DFT results

With transition-state theory on rev-vdW-DF2//r²SCAN+rVV10 (no better than guessing on published processes), we obtain for the initial uptake of SiH4 with no inhibitor on pristine p(2×2) Ge(100) with tilted dimers versus an amorphous SiO2 surface with a coverage of 4.1 OH per nm² (P_prec = 10 Pa) (remark: this method missed its lab check on sticking probabilities; first steps on ideal surfaces, not a film's selectivity; one patch of a glass that a learned potential made; the limits are for a further step that takes 1 s or no time; the slab has a lower form; this approach missed its lab check on selectivity) a lower bound for the base-10 logarithm of the ratio of uptake rates on clean, unterminated Ge versus SiO2 at 400 °C of 5.2, a lower bound for the base-10 logarithm of the ratio of uptake rates on clean, unterminated Ge versus SiO2 at 500 °C of 3.1, a lower bound for the base-10 logarithm of the ratio of uptake rates on clean, unterminated Ge versus SiO2 at 600 °C of 1.4, an upper bound on log10 of the ratio of the uptake rate on bare Ge to that on SiO2 at 400 °C of 6.4, an upper bound on log10 of the ratio of the uptake rate on bare Ge to that on SiO2 at 500 °C of 5.7 and an upper bound on log10 of the ratio of the uptake rate on bare Ge to that on SiO2 at 600 °C of 5.2.